Formula & Symmetry & Case & Method & Remark & Result \\
\hline
Zr2MgTi5Ru4 & I4/mmm, No. 139 & mid pair & r²SCAN+SOC & - & density of states within about 0.4 eV of the Fermi level 0.669 states/eV per atom \\
CaCuAl & I4/mmm, No. 139 & - & r2SCAN & - & calculated band gap 0.0 eV \\
AgRh5Se8 & F-43m, No. 216 & - & WC & - & density of states within about 0.4 eV of the Fermi level 0.556 states/eV per atom \\
Sm2CN2O2 & P-3m1 & - & HSE12s & doubtful & calculated band gap 4.8 eV \\
Y2Pd3RhGe4 & C222, No. 21 & Co_Pd (4-fold site), 1/9 substitution & PET-OMat-S (machine-learned potential) & - & substitution energy 0.5 eV \\
Cd3Hg2S2Te3 & R3m & (11-20) surface, 8.8 Å film & HISS & - & ionization potential 6.1 eV \\
TaFePt2 & I4/mmm & (100) surface, 3.8 Å film & EAM (force field) & - & surface energy 2.5 J/m² \\
cubic Cs2NaAlF6 & - & (110) surface plane, 12.1 Å slab & PBEsol+D3 & - & calculated band gap 5.6 eV \\
SnSi6C & Cm & - & r2SCAN & - & shortest distance between two atoms 1.907 Å \\
Y6SiTe3Se2 & C2/m, No. 12 & - & LDA & - & calculated band gap 0.0 eV \\
CuAlSTe & Cc & As substituting for Te, 1 in 10 & PBEsol & doubtful & substitution energy 0.8 eV \\
CeRuSn & C2/m, No. 12 & (001) surface plane, 19.2 Å slab & PBEsol & - & surface energy 1.3 J/m² \\
Mn2Pt9Pd & P4/mmm, No. 123 & V_Pd×, relative to the pure elements, supercell of 48 atoms & MACE-MPA-0 (machine-learned potential) & - & formation energy 0.9 eV \\
InGaAl2N4 & I-42m, No. 121 & Ga_N×, relative to the pure elements, supercell of 40 atoms & HSE06 & - & formation energy 7.2 eV \\
ScMnSi & P4/nmm & (100) surface, 3.7 Å film & PBEsol & - & mean distance to the nearest neighbour 2.426 Å; distance between the film's outermost nuclei 1.790 Å; shortest distance between two atoms 2.341 Å \\
BaSrRu2O6 & I-42m & - & optB88-vdW & - & density of states within about 0.4 eV of the Fermi level 0.634 states/eV per atom; spin polarisation near the Fermi level -5.21 %; largest spin moment on one atom 0.963 μB \\